{"compound": "In in place of one Ni atom 1.4 Å below the Al-terminated NiAl(100) surface", "system": "In relaxes off the site", "method": "r²SCAN+rVV10 on rescaled rev-vdW-DF2 geometries", "remark": "the same calculation in rev-vdW-DF2 missed its lab check on pure metals; metastable, as the impurity lies over 1 eV lower away from the site", "energy change on moving the impurity to this site from an equivalent site 4.3 Å below the surface [eV]": -0.72}
{"compound": "intermetallic IrAl", "space_group": "No. 221", "system": "manganese on an aluminum site at an antiphase domain boundary lying on (110), with a shift of 1/2[1-11], after sliding sideways from the ideal structure", "method": "PBEsol on r²SCAN geometries", "remark": "not checked against measurements", "E_seg at the site nearest the fault plane, negative for binding [eV]": 0.275, "fault segregation energy on the r2SCAN ground-state site near the fault, not the most stable site in this method, negative means binding [eV]": 0.179}
{"compound": "zirconium nitride", "space_group": "No. 225", "system": "Nb_Zr at the (111) CTB with a cation twin plane", "method": "DFT (r2SCAN)", "remark": "not checked against measurements; the reference site may not be converged", "E_seg at the site nearest the fault plane, negative for binding [eV]": -0.041, "Δγ per 1% of sites (dilute random solution estimate) [mJ/m²]": 0.4}
{"compound": "Si", "space_group": "P63/mmc", "system": "N on Si's site at the I3 (T2) stacking fault on (0001), charge +1", "method": "PBEsol on rescaled r²SCAN geometries (VASP)", "remark": "not checked against measurements", "E_seg at the site nearest the fault plane, negative for binding [eV]": -0.029, "fault segregation energy on the r2SCAN ground-state site near the fault, not the most stable site in this method, negative means binding [eV]": -0.016}